Computed values

KHSeO3 (P-1), N substituting for O (next to 1 H and 1 Se), 1 in 12 / r2SCAN+D3(BJ)-ATM / net spin moment of the cell: 1 μB / largest spin moment on one atom: 0.599 μB